According to scalar-relativistic r²SCAN, an isolated neutral Sc–Ga atom pair (lowest-energy electronic state found) has a HOMO eigenvalue at an interatomic distance of 1.1 Å of -3.67 eV, a HOMO eigenvalue at an interatomic distance of 1.2 Å of -3.59 eV, a HOMO eigenvalue at an interatomic distance of 1.3 Å of -3.49 eV, a HOMO eigenvalue at an interatomic distance of 1.4 Å of -3.37 eV, a HOMO eigenvalue at an interatomic distance of 1.5 Å of -3.23 eV and a HOMO eigenvalue at an interatomic distance of 1.6 Å of -3.09 eV.